First-principles data

| compound | case | functional | remark | ⁶⁷Zn NQCC (C_Q) [MHz] |
|---|---|---|---|---|
| reduced-density amorphous InGaZnO4 (ρ = 4.75 g cm⁻³) | Zn atom (bonded to 4 O at 1.90 to 2.10 Å), defect-free quenched configuration #1 | r²SCAN with semicore states | such values missed their lab check; a learned potential made the glass | 28.4 |
| amorphous multicomponent oxide with In, Ga and Zn cations in a mole ratio of 1:1:2 | Zn atom (bonded to 3 O; 3.41 Å from the defect) at interstitial H (charge -1; as H on metal; nearest metals Ga at 1.7 Å, In at 1.9 Å, Zn at 2.7 Å, In at 3.1 Å and Zn at 3.2 Å) | LAK on r²SCAN geometries | such values missed their lab check; a learned potential made the glass; usually not the lowest form at this charge | 42.6 |